[rev-vdW-DF2] Al(iPr-amd)(C2H5) adsorbed on Al/Ni-terminated NiAl(110), iPr-amd: N,N'-diisopropylacetamidinate: shortest bond from adsorbate Al to surface Ni = 2.37 Å, shortest bond from adsorbate Al to surface Al = 2.96 Å, shortest bond from adsorbate N to surface Al = 2.17 Å, longest Al-C bond length within the adsorbate = 2.46 Å, longest C-C bond length within the adsorbate = 1.53 Å, longest Al-N bond length within the adsorbate = 2.04 Å